First-principles data

rev-vdW-DF2 run on Cu(iPr-amd) adsorbed on Al/Cu-terminated η2-CuAl(001) (axes b < c < a), iPr-amd: N,N'-diisopropylacetamidinate (remark: this method missed its lab check on binding energies) finished: harmonic free energy of adsorption at 10 Pa (200 °C) = -2.69 eV, harmonic free energy of adsorption at 10 Pa (300 °C) = -2.37 eV, harmonic free energy of adsorption at 10 Pa (400 °C) = -2.06 eV